formula, space group, functional, result
BaCs2O7Pa2, "I4/mmm, tetragonal", r²SCAN, "electrons per atom (filled shells, Pa 5f) 1.5; band centre from the valence band top (filled shells, Pa 5f) -1.70 eV; electrons per atom (filled shells, O 2p) 4.8; band centre from the valence band top (filled shells, O 2p) -1.89 eV"
CsMgS3Tm, "Cmcm, orthorhombic", r2SCAN+rVV10, "electrons per atom (filled shells, Cs 5p) 6.0; band centre from the valence band top (filled shells, Cs 5p) -7.37 eV; electrons per atom (filled shells, Tm 5d) 1.9; electrons per atom (filled shells, S 3p) 5.1; band centre from the valence band top (filled shells, S 3p) -1.46 eV"
La6MoO12, "R-3, rhombohedral", r²SCAN, "electrons per atom (filled shells, O 2p) 4.8; band centre from the valence band top (filled shells, O 2p) -1.43 eV"
In2Si2Ti5, "Cmce, orthorhombic", r²SCAN, "electrons per atom (filled shells, Si 3p) 3.1; band centre from the Fermi level (filled shells, Si 3p) -3.38 eV"
MgCl2·4H2O, "Pbcn, orthorhombic", r2SCAN+rVV10, "electrons per atom (filled shells, O 2p) 5.1; band centre from the valence band top (filled shells, O 2p) -3.56 eV; electrons per atom (filled shells, H 1s) 0.4; band centre from the valence band top (filled shells, H 1s) -6.27 eV; electrons per atom (filled shells, Cl 3p) 5.7; band centre from the valence band top (filled shells, Cl 3p) -0.54 eV"
Pd3Au2Sn2, R-3m, r²SCAN, "electrons per atom (filled shells, Pd 4d) 9.4; band centre from the Fermi level (filled shells, Pd 4d) -3.22 eV; electrons per atom (filled shells, Au 5d) 9.7; band centre from the Fermi level (filled shells, Au 5d) -4.40 eV; electrons per atom (filled shells, Sn 5s) 1.4; band centre from the Fermi level (filled shells, Sn 5s) -7.94 eV"
triplite CuFLiO4S, -, r2SCAN+U, "electrons per atom (filled shells, F 2p) 5.8; band centre from the valence band top (filled shells, F 2p) -2.61 eV"
Li2InAlTe4, I-4, r2SCAN+rVV10, "electrons per atom (filled shells, In 5s) 1.1; band centre from the valence band top (filled shells, In 5s) -5.54 eV; electrons per atom (filled shells, In 5p) 1.7; electrons per atom (filled shells, Al 3p) 1.8; electrons per atom (filled shells, Te 5s) 1.7; band centre from the valence band top (filled shells, Te 5s) -10.33 eV"
Bi2Hf3Ni4Sb2, "I-42m, tetragonal", r²SCAN, "electrons per atom (filled shells, Hf 5d) 3.1; band centre from the valence band top (filled shells, Hf 5d) -2.44 eV; electrons per atom (filled shells, Ni 3d) 8.9; band centre from the valence band top (filled shells, Ni 3d) -2.00 eV; electrons per atom (filled shells, Bi 6s) 1.6; band centre from the valence band top (filled shells, Bi 6s) -11.54 eV"
MnSe5, "P2/m, monoclinic", r2SCAN+rVV10, "electrons per atom (filled shells, Mn 3d) 5.4; band centre from the valence band top (filled shells, Mn 3d) -3.33 eV; electrons per atom (filled shells, Se 4p) 4.2; band centre from the valence band top (filled shells, Se 4p) -3.23 eV"
Ag2Cr2S6Si, "C2/m, monoclinic", r²SCAN, "electrons per atom (filled shells, Ag 4d) 9.8; band centre from the valence band top (filled shells, Ag 4d) -3.48 eV; electrons per atom (filled shells, Cr 3d) 4.7; band centre from the valence band top (filled shells, Cr 3d) -2.03 eV; electrons per atom (filled shells, Si 3p) 2.2; electrons per atom (filled shells, S 3p) 4.7"
CS4Sc8Se3, "R-3m, rhombohedral", r²SCAN, "electrons per atom (filled shells, S 3p) 4.8; band centre from the Fermi level (filled shells, S 3p) -5.33 eV"
C14H10CoN6O4, "Cc, monoclinic", r2SCAN+rVV10, "electrons per atom (filled shells, Co 3d) 7.2; band centre from the valence band top (filled shells, Co 3d) -1.77 eV; electrons per atom (filled shells, C 2p) 2.5; band centre from the valence band top (filled shells, C 2p) -5.56 eV; electrons per atom (filled shells, O 2p) 4.7; band centre from the valence band top (filled shells, O 2p) -4.80 eV"
AlCuOSe, "P4/nmm, tetragonal", r²SCAN, "electrons per atom (filled shells, Cu 3d) 9.8; band centre from the Fermi level (filled shells, Cu 3d) -2.79 eV; electrons per atom (filled shells, Al 3p) 0.8; band centre from the Fermi level (filled shells, Al 3p) -6.00 eV; electrons per atom (filled shells, O 2p) 5.1; band centre from the Fermi level (filled shells, O 2p) -6.97 eV"
In2Ru2Y5, "Cmce, orthorhombic", r²SCAN, "electrons per atom (filled shells, In 5p) 2.3; band centre from the Fermi level (filled shells, In 5p) -1.73 eV"
Co3Ge2Si, "P1, triclinic", r²SCAN, "electrons per atom (filled shells, Si 3p) 2.8; band centre from the Fermi level (filled shells, Si 3p) -5.05 eV"